Relaxed structures from a DFT study of In on Al's site in YAl3N4 (Cm)

They can include metastable forms and reference structures, such as a clean host or a free molecule. Learned potentials proposed many of the starting structures, and made any amorphous part.

A periodic cell (Al26InN36Y9, charge +2), relaxed in HSE06 with forces of up to 0.12 eV/Å left:
72
Lattice="0 -9.8123 0 9.1326 0 5.0285 -8.6343 -4.9061 5.0669" pbc="T T T"
Y 0.065 -9.815 0.054
N 0.15 -8.135 1.347
N 0.147 -4.908 1.298
N 0.151 -1.678 1.348
Al 1.859 -8.127 2.073
Al 1.842 -4.906 2.067
Al 1.86 -1.682 2.074
Al -1.389 -8.131 2.366
Al -1.34 -4.91 2.401
Al -1.389 -1.686 2.366
N -1.486 -9.815 3.253
N 4.733 -8.188 3.383
N -1.229 -6.539 3.414
N 4.703 -4.907 3.418
N -1.227 -3.279 3.413
N 4.733 -1.627 3.38
N -4.777 -9.81 3.91
N 1.394 -8.017 3.921
N 1.281 -4.904 3.931
N 1.396 -1.79 3.922
N -4.559 -6.51 3.991
N -4.556 -3.299 3.991
In 0.355 -9.811 4.42
Al 6.344 -8.184 4.443
Al 0.407 -6.502 4.43
Al 6.312 -4.905 4.448
Al 0.409 -3.306 4.429
Al 6.345 -1.625 4.442
Al -5.503 -4.904 4.475
Al -5.483 -11.565 4.588
Al -5.486 -8.057 4.587
Y -2.826 -9.811 4.993
Y 3.201 -4.909 5.032
Y 3.279 -8.161 5.053
Y -2.64 -6.491 5.059
Y -2.637 -3.318 5.058
Y 3.282 -1.655 5.053
N -2.618 -11.452 6.33
N 3.496 -9.815 6.34
N -2.617 -8.17 6.33
N 6.023 -8.13 6.428
N 3.365 -6.53 6.392
N 3.366 -3.288 6.391
N 6.023 -1.681 6.427
N -5.796 -11.442 6.526
N -0.307 -9.809 6.521
N -5.796 -8.183 6.525
N 0.069 -6.541 6.521
N -5.846 -4.905 6.518
N -2.565 -4.904 6.525
N 6.033 -4.907 6.476
N 0.069 -3.266 6.52
Al 5.232 -9.812 7.044
Al 5.074 -6.516 7.118
Al 5.076 -3.297 7.119
Al -0.957 -11.505 7.165
Al -0.956 -8.113 7.165
Al -0.776 -4.904 7.225
Al -4.058 -11.437 7.502
Al -4.059 -8.19 7.502
Al 1.898 -6.545 7.503
Al -4.146 -4.907 7.52
Al 1.899 -3.27 7.502
Al 2.656 -9.813 7.92
N 2.09 -11.486 8.529
N 2.086 -8.142 8.53
N 2.005 -4.907 8.484
N -1.449 -11.456 8.999
N -1.449 -8.165 8.999
N -1.361 -4.904 9.057
Y 0.504 -11.443 10.041
Y 0.502 -8.182 10.044

A periodic cell (Al26InN36Y9, charge +2), relaxed in DD-RSH-CAM:
72
Lattice="0 -9.8123 0 9.1326 0 5.0285 -8.6343 -4.9061 5.0669" pbc="T T T"
N 0.146 -8.156 1.335
N 0.151 -4.929 1.306
N 0.156 -1.636 1.348
Al 1.863 -8.147 2.063
Al 1.835 -4.928 2.075
Al 1.863 -1.645 2.071
Al -1.387 -8.127 2.359
Al -1.33 -4.906 2.413
Al -1.383 -1.689 2.365
Al 4.488 -3.281 2.496
N -1.52 -9.815 3.266
N 4.717 -8.179 3.407
N -1.225 -6.535 3.42
N 4.715 -4.904 3.415
N -1.202 -3.278 3.402
N 4.741 -1.643 3.381
N -4.772 -9.81 3.931
N 1.378 -8.022 3.908
N 1.296 -4.907 3.939
N 1.401 -1.783 3.917
N -4.556 -6.52 3.995
N -4.577 -3.299 3.979
In 0.341 -9.815 4.393
Al 6.319 -8.177 4.43
Al 0.411 -6.501 4.422
Al 0.414 -3.304 4.424
Al 6.342 -1.633 4.443
Al -5.496 -4.905 4.486
Al 6.328 -4.906 4.457
Al -5.493 -11.577 4.594
Al -5.501 -8.05 4.578
Y -2.841 -9.785 4.995
Y 3.212 -4.92 5.04
Y -2.651 -3.29 5.032
Y -8.596 -8.179 5.063
Y 3.254 -8.171 5.051
Y -2.634 -6.547 5.05
Y -8.609 -4.905 5.074
Y 3.28 -1.64 5.052
N -2.621 -11.408 6.323
N 3.512 -9.814 6.355
N 6.033 -8.13 6.436
N 3.368 -6.538 6.394
N -2.551 -4.924 6.377
N 3.361 -3.283 6.378
N 6.027 -1.681 6.433
N -5.795 -11.451 6.532
N -0.362 -9.794 6.509
N -5.811 -8.18 6.525
N -2.618 -8.181 6.477
N 0.081 -6.549 6.528
N -5.821 -4.904 6.521
N 6.029 -4.907 6.48
N 0.084 -3.256 6.522
Al 5.245 -9.809 7.037
Al 5.073 -6.523 7.115
Al 5.063 -3.296 7.116
Al -0.965 -11.522 7.162
Al -0.874 -8.086 7.24
Al -0.857 -4.894 7.155
Al -4.053 -11.458 7.505
Al 1.908 -6.537 7.507
Al -4.046 -4.893 7.476
Al 1.901 -3.274 7.499
Al 2.68 -9.82 7.931
N 2.093 -11.483 8.532
N 2.081 -8.151 8.527
N 2.022 -4.909 8.491
N -1.448 -11.456 8.993
N -1.407 -8.167 9.041
N -1.411 -4.903 9.012
Y 0.503 -11.449 10.041
